We ran EAM (force field) on a (100)-oriented 2H Cu$_3$Al martensite surface (d$_{slab}$ = 6.4 Å) and found that its surface energy is 1.20 J/m2.